amorphous SiO2 surface carrying 4.1 × 10¹⁴ OH/cm², band of the antisymmetric C-H stretch of CH3 bonded to Si (6 modes per cell) at the reacting site after the step O-H* + SiMe3(OEt) → O-SiMe3* + EtOH, supercell cross-section 1.5 nm² | rev-vdW-DF2 (remark: one small patch, and a learned potential made the glass; the product may have lower forms) | mean length of the stretching bonds 1.102 Å